Crystal; Space group; Functional; Mean combined spin moment of each Mn atom and the polarization it induces [μB]
tetragonal Rb3Mn2Cl2F5; No. 139; r²SCAN+U; 5